Formula, Space group, System, Method, Remark, Enthalpy difference with respect to the CsCl-type structure [meV per atom]
ordered Mg0.5Zn0.5, R-3m, at 5 gigapascals, r2SCAN+D3(BJ), doubtful: it includes the strain energy of another functional's geometry, 129.8
ReW, R-3m, at 16 gigapascals, PET-MAD-S 1.6 (machine-learned potential), -, 236.3